## Sc5RhPd4 (space group P4/mmm), +2% biaxial strain in the (100) plane
r2SCAN results
density of states within about 0.2 eV of the Fermi level: 0.593 states/eV per atom
mean in-plane stress, positive in tension: 3.717 GPa

## Sr₄Li₃Sn (space group Pmm2)
PBEsol results
density of states within about 0.2 eV of the Fermi level: 0.910 states/eV per atom

## TiPd₃ (space group Pmmn)
PBEsol results
remark: doubtful: the average over energy may be far from the value at the Fermi level itself, and can even change the other way
density of states within about 0.2 eV of the Fermi level: 0.475 states/eV per atom

## Sr₂Zn₄GeSi₃ (space group P4̄m2)
rSCAN results
density of states within about 0.2 eV of the Fermi level: 0.189 states/eV per atom

## Sc₂TeSe (space group P4/mmm)
LDA results
density of states within about 0.2 eV of the Fermi level: 0.640 states/eV per atom
mean Fermi velocity: 5.835 10⁵ m/s
shear modulus (Hill average): 38.49 GPa
Young's modulus (Hill average): 100.4 GPa
elastic constant C11: 136.9 GPa
elastic constant C12: 97.71 GPa

## SrAu3Ni2 (space group P6/mmm)
HSE06 results
remark: doubtful: the cells may be in different spin or electronic states, so their differences needn't come from the stated change
density of states within about 0.2 eV of the Fermi level: 0.480 states/eV per atom

## Ta₄W₂Mo₃ (space group P3̄m1)
AM05 results
density of states within about 0.2 eV of the Fermi level: 0.609 states/eV per atom

## FeRhPt (space group I4mm), +1.2% shear strain between [001] and [100]
PBEsol results
remark: not the ground state
density of states within about 0.2 eV of the Fermi level: 1.325 states/eV per atom
mean Fermi velocity: 3.396 10⁵ m/s
spin polarisation near the Fermi level: 25.88 %
largest spin moment on one atom: 2.601 μB
energy relative to the unstrained cell: 0.827 meV/atom
shear stress: 1.667 GPa

## Co₃CuNi₄ (space group Cm)
HISS results
density of states within about 0.2 eV of the Fermi level: 0.225 states/eV per atom
spin polarisation near the Fermi level: -15.85 %
largest spin moment on one atom: 2.219 μB

## YSc2S3 (space group P-3m1)
r2SCAN results
density of states within about 0.2 eV of the Fermi level: 0.486 states/eV per atom

## PdAu₄Ag₃ (space group I4/mmm)
r2SCAN+D3(BJ)+SOC results
density of states within about 0.2 eV of the Fermi level: 0.288 states/eV per atom

## VMnGa (space group I4mm)
AM05+SOC results
density of states within about 0.2 eV of the Fermi level: 1.051 states/eV per atom

## MnRuSi4 (space group P4/mmm), on the lattice of MnFeSi4
PBEsol results
remark: doubtful
density of states within about 0.2 eV of the Fermi level: 0.461 states/eV per atom

## AgNi₃Al₄ (space group P4/mmm)
rMS-RPBEl results
density of states within about 0.2 eV of the Fermi level: 0.335 states/eV per atom

## Ni₇Pd₂ (space group P6̄2m)
BLYP results
density of states within about 0.2 eV of the Fermi level: 1.836 states/eV per atom
spin polarisation near the Fermi level: -81.36 %
largest spin moment on one atom: 0.746 μB

## SrMg₂Hg₂ (space group I4/mmm)
rev-vdW-DF2 results
density of states within about 0.2 eV of the Fermi level: 0.539 states/eV per atom

## MnMo₇ (space group P4/mmm)
r2SCAN results
density of states within about 0.2 eV of the Fermi level: 0.655 states/eV per atom
spin polarisation near the Fermi level: 23.04 %
largest spin moment on one atom: 2.941 μB

## Mg4Sc5Ni (space group P4/mmm), +2% uniaxial strain along [001], other dimensions held
OFR2 results
density of states within about 0.2 eV of the Fermi level: 0.960 states/eV per atom

## PtPdPb₄ (space group P4/mmm)
SCAN results
density of states within about 0.2 eV of the Fermi level: 0.496 states/eV per atom

## Au₇Ni₂ (space group P3̄1m), -0.5% uniaxial strain along [1-100]
HSEsol+SOC results
density of states within about 0.2 eV of the Fermi level: 0.386 states/eV per atom

## Mn₆Si₃Ge (space group R3m)
PBEsol results
density of states within about 0.2 eV of the Fermi level: 0.947 states/eV per atom
spin polarisation near the Fermi level: 63.44 %
largest spin moment on one atom: 0.994 μB

## TiMnFePt (space group Pmmm), +1.2% uniaxial strain along [001]
r2SCAN results
remark: doubtful
density of states within about 0.2 eV of the Fermi level: 0.532 states/eV per atom
mean Fermi velocity: 3.088 10⁵ m/s
spin polarisation near the Fermi level: -71.67 %
largest spin moment on one atom: 3.647 μB
energy relative to the unstrained cell: 0.440 meV/atom
uniaxial stress, positive in tension: 1.195 GPa

## Mg3Cu4Ga (space group I4/mmm)
r2SCAN+SOC results
density of states within about 0.2 eV of the Fermi level: 0.212 states/eV per atom

## AuPdNiGa (space group Pmmm)
PBEsol results
remark: doubtful: it relaxed to a cell whose proportions differ from the given one's by over 8%
density of states within about 0.2 eV of the Fermi level: 0.366 states/eV per atom
mean Fermi velocity: 2.481 10⁵ m/s
shear modulus (Hill average): 69.59 GPa
Young's modulus (Hill average): 185.5 GPa
Poisson's ratio (Hill average): 0.333
longitudinal speed of sound in a polycrystal: 4.642 km/s

## Ni₂AuSn₄ (space group R3̄m), at 8 GPa
r2SCAN results
density of states within about 0.2 eV of the Fermi level: 0.298 states/eV per atom

## La₂Fe₂CoPtB₄ (space group C222)
vdW-DF3-opt1 results
density of states within about 0.2 eV of the Fermi level: 0.497 states/eV per atom

## MgCo2Pb (space group P4/mmm), on the lattice of MgCo2Sn
PBEsol results
density of states within about 0.2 eV of the Fermi level: 0.553 states/eV per atom
mean Fermi velocity: 2.299 10⁵ m/s
shear modulus (Hill average): 74.83 GPa
Young's modulus (Hill average): 195.3 GPa
elastic constant C11: 268.2 GPa
elastic constant C12: 74.01 GPa

## A15 niobium stannide
WC results
density of states within about 0.2 eV of the Fermi level: 1.496 states/eV per atom

## bcc metallic silver, +3.6% uniaxial strain along [001]
OFR2 results
density of states within about 0.2 eV of the Fermi level: 0.274 states/eV per atom
mean Fermi velocity: 13.93 10⁵ m/s
uniaxial stress, positive in tension: -1.364 GPa

## Li₃Ag₂Cu (space group Amm2), -3% biaxial strain in the (001) plane
mBEEF results
density of states within about 0.2 eV of the Fermi level: 0.305 states/eV per atom

## Pd₇PbP₂ (space group I4/mmm), -2.4% biaxial strain in the (001) plane
rSCAN results
remark: doubtful
density of states within about 0.2 eV of the Fermi level: 0.395 states/eV per atom

## HgS (space group Pm-3m)
PBEsol results
density of states within about 0.2 eV of the Fermi level: 0.981 states/eV per atom
mean Fermi velocity: 4.382 10⁵ m/s